Simulation summary

With r2SCAN+rVV10, we obtain for Pbca Hf₀.₅Zr₀.₅O₂ doped with W on 12.5% of cation sites, charge-compensated by vacancies on 6.25% of cation sites (0 GPa, Zr₁₄Hf₁₂W₄O₆₄ quasirandom supercell, single configuration) an ECN(W) of 5.9, a mean interatomic distance from W to its bonded neighbors of 1.951 Å, an ECN(Hf) of 6.6, a mean interatomic distance from Hf to its bonded neighbors of 2.124 Å, an ECN(Zr) of 6.6 and a mean interatomic distance from Zr to its bonded neighbors of 2.138 Å. Calculations on monoclinic Hf₀.₅Zr₀.₅O₂, space group P21/c, with Y on 12.5% and W on 6.25% of cation sites (0 GPa, Hf₁₃Zr₁₃Y₄W₂O₆₄ quasirandom supercell, single configuration) with r2SCAN+rVV10 yield an ECN(W) of 6.2, a mean interatomic distance from W to its bonded neighbors of 1.968 Å, an ECN(O) of 3.3 and a mean interatomic distance from O to its bonded neighbors of 2.128 Å. Calculations on tetragonal P42/nmc Hf₀.₅Zr₀.₅O₂ with Sc and W substituting 6.25% and 3.12% of the cations, respectively (0 GPa, Zr₁₅Hf₁₄Sc₂WO₆₄ quasirandom supercell, single configuration) with r2SCAN+rVV10 yield an ECN(W) of 4.2, a mean interatomic distance from W to its bonded neighbors of 1.838 Å, an ECN(O) of 3.2 and a mean interatomic distance from O to its bonded neighbors of 2.127 Å. With r2SCAN+rVV10, we obtain for rutile TiO₂ with 1 Ti replaced by W and 2 O by N in a supercell of 8 formula units (most stable configuration found, cell and ions fully relaxed, Cm symmetry) (remark: not checked against measurements) an effective co-ordination number of tungsten of 4.9, a maximum displacement of tungsten atoms from their ideal sites of 0.22 Å, a maximum displacement of oxygen atoms from their ideal sites of 0.05 Å and a maximum displacement of nitrogen atoms from their ideal sites of 0.03 Å. With r2SCAN+rVV10, we obtain for (Zn + W)-doped rutile TiO₂ (8-f.u. cell, Ti sites substituted with 1 Zn and 1 W) (most stable configuration found, cell and ions fully relaxed, Cm symmetry) (remark: not checked against measurements; functionals give different space groups) an effective co-ordination number of tungsten of 5.7, a maximum displacement of tungsten atoms from their ideal sites of 0.15 Å, a ⟨Zn–X⟩ bond length of 2.063 Å, a smallest nearest-neighbor distance around Zn of 2.004 Å, an effective co-ordination number of zinc of 5.8 and a maximum displacement of zinc atoms from their ideal sites of 0.07 Å. Calculations on the polar o-phase of HfO₂ (space group Pca2_1) doped with W at 6.25% of cation sites and charge-balanced by vacancies on 3.12% of cation sites (0 GPa, Hf₂₉W₂O₆₄ quasirandom supercell, single configuration) with r2SCAN+rVV10 yield an ECN(W) of 5.8, a mean interatomic distance from W to its bonded neighbors of 1.939 Å, an ECN(Hf) of 6.7, a mean interatomic distance from Hf to its bonded neighbors of 2.127 Å, an ECN(O) of 3.2 and a mean interatomic distance from O to its bonded neighbors of 2.107 Å.